trigonal Zr<sub>8</sub>NO<sub>2</sub> (No. 164) | hybrid DFT (HSE06) | calculated bandgap: 0.00 eV